First-principles data

* CoAl in Pm-3m, under a constant hydrostatic pressure of 4 GPa, in shear on (110) along [001], other stresses relaxed, stress and strain counted from the hydrostatic state: r2SCAN (remark: run without spin, though a magnetic state lies lower at the highest stress) ρv² of the slowest elastic wave under 24.5% shear strain 8.1 GPa
* hexagonal Co in P6<sub>3</sub>/mmc, #194, [0001] tensile test at a constant confining pressure of 8 GPa, other stresses relaxed, stress and strain measured from the hydrostatically compressed state: PBEsol minimum acoustic wave modulus ρv_min² (7.5% strain in tension) 66.6 GPa, minimum acoustic wave modulus ρv_min² (10% strain in tension) 50.6 GPa